Simulation summary

With r2SCAN+rVV10, we obtain for SI2O6 [C2/c] a shear elastic modulus of 18.2 GPa, a Young's modulus of 47.2 GPa, a Poisson's coefficient ν of 0.30, a calculated density of 4.44 g/cm3, a hydrostatic bulk modulus of 26.5 GPa and a universal elastic anisotropy (AU) of 4.9.

With r2SCAN shifted to the HSE06 gap, we obtain for PuHoK2O6 [Fm-3m] a lowest photon energy with direct absorption coefficient α_dir ≥ 10 μm⁻¹ of 3.20 eV, a coefficient of direct absorption for 589 nm light of 0.00 per μm and a theoretical maximum power conversion efficiency of a 0.5 μm thick solar cell from direct absorption of 2.9 %.